Calculated properties

## SiH2Cl2 adsorbed on Rh(100)
rev-vdW-DF2 results
remark: some starts fell apart, so it may be short-lived
shortest bond from adsorbate Cl to surface Rh: 2.60 Å
Cl-Si bond length within the adsorbate: 2.08 Å
Si-H bond length within the adsorbate: 1.49 Å